Computed values

Formula & Symmetry & System & Functional & Result \\
\hline
Sn2PtSe6 & P-3m1 & +1.2% uniaxial strain along [11-20] & DFT (LDA) & total energy per atom referenced to zero strain 0.808 meV/atom; uniaxial stress σ (positive in tension) 0.917 GPa \\
HgZnSe2 & P3m1 & +1% uniaxial strain along [0001] & Stillinger-Weber (force field) & total energy per atom referenced to zero strain 0.505 meV/atom; uniaxial stress σ (positive in tension) 0.649 GPa \\
ordered Ga$_{0.8}$Al$_{0.2}$As$_{0.6}$Sb$_{0.4}$ & Cm & -0.8% biaxial strain parallel to (001) & DFT-PBE & total energy per atom referenced to zero strain 1.224 meV/atom; average in-plane stress (σ$_{xx}$ + σ$_{yy}$)/2 (tensile > 0) -0.874 GPa \\
AlCuAgPt & Pmmm & +0.8% uniaxial strain parallel to [010] & SevenNet-l3i5 (machine-learned potential) & total energy per atom referenced to zero strain 0.223 meV/atom; uniaxial stress σ (positive in tension) 0.612 GPa \\
SnHg$_2$Se$_4$ & I$\bar{4}$ & -3% biaxial strain in (001), no Poisson relaxation & DFT (LDA) & total energy per atom referenced to zero strain 15.56 meV/atom; average in-plane stress (σ$_{xx}$ + σ$_{yy}$)/2 (tensile > 0) -3.333 GPa \\
ordered Sn$_{0.5}$Ge$_{0.5}$ & F$\bar{4}$3m & applied [110]–[001] shear of +1.5% & MACE-MPA-0 (machine-learned potential) & total energy per atom referenced to zero strain 0.490 meV/atom; shear stress τ 0.365 GPa \\
ordered MgS$_{0.25}$Te$_{0.75}$ & P$\bar{4}$m2 & +1.5% biaxial strain in (001), no Poisson relaxation & DFT-PBEsol & total energy per atom referenced to zero strain 3.283 meV/atom; average in-plane stress (σ$_{xx}$ + σ$_{yy}$)/2 (tensile > 0) 1.270 GPa \\
wurtzite GaAs & P6$_3$mc & -3% biaxial strain parallel to (0001) & DFT-PBE & total energy per atom referenced to zero strain 22.02 meV/atom; average in-plane stress (σ$_{xx}$ + σ$_{yy}$)/2 (tensile > 0) -5.097 GPa \\